DFT results

Compound & Symmetry & System & Functional & Remark & Work function [eV] \\
\hline
Ca₆PdAu₅ & No. 65 & (010)-oriented surface, 7.5 Å thick film & TM & - & 2.97 \\
NbSiSb & No. 129 & (100)-oriented surface, 5.4 Å thick film & HSE & - & 4.43 \\
Ir₃ZnGa₂ & No. 123 & (110)-oriented surface, 6.4 Å thick film & r²SCAN & - & 5.08 \\
NbNiCuAl & No. 216 & (110)-oriented surface, 4.2 Å thick film & GGA-PBEsol & - & 4.59 \\
Pt₅In & No. 12 & (100)-oriented surface, 9.2 Å thick film & r²SCAN & - & 5.31 \\
Mo₂PtC & No. 164 & (10-10)-oriented surface, 5.0 Å thick film & LDA & - & 4.64 \\
Y₃RhPd₂InSn₂ & No. 38 & (110)-oriented surface, 7.1 Å thick film & SOGGA & - & 3.46 \\
Mg₃Y₃Zn₂Al & No. 189 & (10-10)-oriented surface, 13.1 Å thick film & r2SCAN+SOC & - & 3.16 \\
TaMoAs2 & P-3m1 & (10-10) surface, 8.6 Å film & HISS+SOC & - & 4.78 \\
RuRh4Pt4 & - & (100) film, about 8 Å thick (on the ordered crystal's own axes) & AM05 & - & 4.62 \\
FeCo₃Pt & No. 11 & (010)-oriented surface, 7.2 Å thick film & EV93 & - & 4.06 \\
Sr4Au2N & I4/mmm & (100) surface, 12.6 Å film & HSE & - & 2.49 \\
Fe₂PdAl₂B₂ & No. 65 & (100)-oriented surface, 5.8 Å thick film & HISS & doubtful & 4.29 \\
Ca₂In₂Bi₃ & No. 12 & (100)-oriented surface, 8.1 Å thick film & HSE & - & 3.78 \\
V₂CuGa & No. 11 & (010)-oriented surface, 7.8 Å thick film & GGA-PBEsol & - & 4.10 \\
ordered Zr₀.₅Ti₀.₅N & No. 141 & (001)-oriented surface, 10.9 Å thick film & HSE & - & 2.18 \\
YCoGe₂ & No. 63 & (100)-oriented surface, 8.2 Å thick film & r2SCAN+rVV10 & - & 3.92 \\
TiPd₄ & No. 87 & (110)-oriented surface, 4.4 Å thick film & GGA-PBEsol & - & 4.87 \\
NbSe₄ & No. 124 & (100)-oriented surface, 11.8 Å thick film & mBEEF & - & 5.60 \\
La₅NS₄ & No. 166 & (11-20)-oriented surface, 7.9 Å thick film & r²SCAN & - & 2.02 \\
TiMnCoGe & No. 216 & (110)-oriented surface, 6.1 Å thick film & r²SCAN & doubtful & 4.40 \\
Sr₆Pt₂Au & No. 162 & (11-20)-oriented surface, 11.1 Å thick film & HISS & - & 2.61 \\
Ta₄In & No. 12 & (100)-oriented surface, 6.8 Å thick film & r2SCAN+SOC & doubtful: the cells may differ in a second way, such as a distortion that only some of them made, so their differences needn't come from the stated change & 3.78 \\
SrScSn & - & (100)-cut slab, thickness: approx. 7 Å, indexing: ordered cell & HSE & - & 3.17 \\